Simulation summary

DD-r2SCANH run on ordered Hf0.5Zr0.5S0.5Se1.5 (space group P2/m), chlorine at the selenium position (site 2 of 3), 1 in 12 finished: computed energy gap between occupied and unoccupied states = 0.000 eV
DFT (PBEsol) run on ordered InP0.5As0.5 (space group P3m1), neutral arsenic vacancy defect (site 1 of 4), 48-atom cell finished: computed energy gap between occupied and unoccupied states = 0.000 eV
HSE06+D3(BJ) run on Se10Sn2TiZr2 (space group P3m1), neutral tin vacancy defect (site 2 of 2), 45-atom cell finished: computed energy gap between occupied and unoccupied states = 0.040 eV
DFT (r2SCAN) run on ordered InAs0.75Sb0.25 (space group I-42m), phosphorus at the arsenic position (site 2 of 2), 1 in 12 finished: computed energy gap between occupied and unoccupied states = 0.029 eV
AM05 run on Al2AsB4N5 (space group Cm) finished: computed energy gap between occupied and unoccupied states = 0.000 eV
rVV10 run on SSeZr (space group P3m1), arsenic at the selenium position (site 5 of 5), 1 in 15 finished: computed energy gap between occupied and unoccupied states = 0.000 eV
DFT (PBEsol) run on NV (space group I4_1md) finished: computed energy gap between occupied and unoccupied states = 0.000 eV
DFT (LDA) run on InGaAsSb (space group P2221), Se substituting for Sb, 1 in 8 finished: computed energy gap between occupied and unoccupied states = 0.000 eV
TPSS run on high-temperature Ge3Ru2, molybdenum at the germanium position (5-fold site), 8.33% Mo finished: computed energy gap between occupied and unoccupied states = 0.000 eV
DFT (LDA) run on AlAs5In5Sb (space group P3m1), neutral arsenic vacancy defect (site 1 of 5), 36-atom cell finished: computed energy gap between occupied and unoccupied states = 0.000 eV
HSE12 run on β-B4FeO7, manganese at the iron position, 1 in 4 finished: computed energy gap between occupied and unoccupied states = 4.974 eV, net spin magnetisation per cell = 17 μ_B, maximum site-projected spin moment = 4.410 μ_B
DSH run on AgCNO (space group P2_1/m), arsenic at the oxygen position, 1 in 8 finished: computed energy gap between occupied and unoccupied states = 1.484 eV, net spin magnetisation per cell = 1 μ_B, maximum site-projected spin moment = 0.145 μ_B
hybrid DFT (HSE06) run on As4In6NP (space group Pm), neutral copper interstitial, 24-atom cell finished: computed energy gap between occupied and unoccupied states = 0.000 eV
hybrid DFT (HSE06) run on Cu2H2NaO10Se2 (space group C2/m) finished: computed energy gap between occupied and unoccupied states = 0.035 eV, maximum site-projected spin moment = 0.491 μ_B
RS-DDH run on Lu4Zr3O12 (space group P-1), V substituting for Zr (site 2 of 2), 1 in 6 finished: computed energy gap between occupied and unoccupied states = 3.750 eV, net spin magnetisation per cell = 1 μ_B, maximum site-projected spin moment = 0.839 μ_B
revPBE0 run on Cs2ScTlI6 (space group R-3), Se substituting for I, 1 in 18 finished: computed energy gap between occupied and unoccupied states = 1.975 eV, net spin magnetisation per cell = 1 μ_B, maximum site-projected spin moment = 0.394 μ_B
r2SCAN0 run on Rb2OsO2F4 (space group C2/m) finished: computed energy gap between occupied and unoccupied states = 4.244 eV
GFN1-xTB (tight binding) run on Pt5S4Se6 (space group P-3m1), neutral Se vacancy (site 3 of 3), 60-atom cell finished: computed energy gap between occupied and unoccupied states = 0.000 eV
DFT (r2SCAN) run on Ga2PAs (space group P-4m2), neutral Ga vacancy (next to 4 P), 32-atom cell finished: computed energy gap between occupied and unoccupied states = 0.000 eV
DFT (r2SCAN) run on stannite Cu2GeS4Zn, lead at the germanium position, 1 in 4 finished: computed energy gap between occupied and unoccupied states = 0.048 eV
HSE06+D3(BJ) run on CuH4O4P2 (space group P2_1/c) finished: computed energy gap between occupied and unoccupied states = 4.201 eV, maximum site-projected spin moment = 0.776 μ_B
DFT (LDA) run on Pb2SnSe3 (space group P2/m), I substituting for Se (site 3 of 4), 1 in 12 finished: computed energy gap between occupied and unoccupied states = 0.000 eV
hybrid DFT (HSE06) run on Se3V2, two-dimensional structure (remark: doubtful: the k-points may have missed a band edge, or a crossing of bands) finished: computed energy gap between occupied and unoccupied states = 0.070 eV
hybrid DFT (HSE06) run on Hg3Se4Sn (space group I-42m), copper at the tin position, 1 in 4 finished: computed energy gap between occupied and unoccupied states = 0.000 eV